The reaction [C6H5N]H* + ZnEt2 → [C6H5N]ZnEt* + C2H6 (ZnEt2 = diethylzinc) at a full inhibitor layer of aniline (bound by aniline → C6H6N* + ½ H2; 4.5 per nm²), less one molecule per cell, on bare TiN(100) (1.78 nm² cell) was studied in r2SCAN+rVV10, where its QTAIM charge of the reacting N atom at the transition state equals -1.33 e, its QTAIM charge of the reacting H atom at the transition state equals 0.37 e, its QTAIM charge of the reacting Zn atom at the transition state equals 0.96 e and its QTAIM charge of the reacting C atom at the transition state equals -0.34 e.
The reaction [C6H5N]H* + InCp → [C6H5N]In* + CpH (InCp = (cyclopentadienyl)indium) at a full inhibitor layer of aniline (bound by aniline + OH* → C6H6N* + H2O; 4.5 per nm²), less one molecule per cell, on amorphous Al2O3 film surface with an areal OH density of 7.2/nm² (A = 1.11 nm² per cell) was studied in r2SCAN+rVV10 (remark: one patch of a glass that a learned potential made; the slab has a lower form), where its QTAIM charge of the reacting N atom at the transition state equals -1.60 e, its QTAIM charge of the reacting H atom at the transition state equals 0.31 e, its QTAIM charge of the reacting In atom at the transition state equals 0.69 e and its QTAIM charge of the reacting C atom at the transition state equals -0.16 e.
Within r2SCAN+rVV10, the reaction [C6H5N]H* + AlEt3 → [C6H5N]AlEt2* + C2H6 (AlEt3 = triethylaluminium) at a full inhibitor layer of aniline (bound by aniline → C6H6N* + ½ H2; 2.7 per nm²) on W(110) (clean surface) (A = 1.48 nm² per cell) is found to have a QTAIM charge of the reacting N atom at the transition state of -1.47 e, a QTAIM charge of the reacting H atom at the transition state of 0.30 e, a QTAIM charge of the reacting Al atom at the transition state of 2.39 e and a QTAIM charge of the reacting C atom at the transition state of -0.50 e.
The reaction Ru(chd)(CO)2* + H2 → Ru(chd)(CO)2(H2) (which leaves the surface) on AlN(0001), with NH2 on three in four of the top Al atoms and NH3 on the rest, carrying the product of Ru(chd)(CO)3 → Ru(chd)(CO)2* + CO (A = 1.00 nm² per cell) was studied in r2SCAN+rVV10 (remark: the polar slab has an unscreened field; the surface rearranged as it relaxed), where its QTAIM charge of the reacting N atom at the transition state equals -1.47 e and its QTAIM charge of the reacting Ru atom at the transition state equals 0.77 e.
The reaction C4H10N* → C4H9N + H* at a full inhibitor layer of butylamine (bound by BuNH2 → C4H10N* + ½ H2; 2.5 per nm²) on Ru(0001) (clean surface) (A = 1.57 nm² per cell) was studied in r2SCAN+rVV10, where its QTAIM charge of the reacting N atom at the transition state equals -1.06 e and its QTAIM charge of the reacting H atom at the transition state equals -0.03 e.